Calculated properties

Compound & Symmetry & Theory & Result \\
\hline
RbCdI₃·H₂O & No. 9 & r²SCAN+rVV10 & 44 component of the elastic stiffness tensor in Voigt notation 4.9 GPa; 55 component of the elastic stiffness tensor in Voigt notation 6.3 GPa; 66 component of the elastic stiffness tensor in Voigt notation 5.6 GPa; 15 component of the elastic stiffness tensor in Voigt notation -0.5 GPa; 25 component of the elastic stiffness tensor in Voigt notation 0.2 GPa; 35 component of the elastic stiffness tensor in Voigt notation -0.6 GPa \\
HfPdSn & No. 186 & r²SCAN & plasma energy 2.00 eV; vF,rms 3.99 ×10⁵ m/s; ρ0 × λ 58.7 ×10⁻¹⁶ Ω m²; minimum plasma frequency 1.49 eV; maximum plasma frequency 2.21 eV; ρλ along the most favorable axis 51.5 ×10⁻¹⁶ Ω m² \\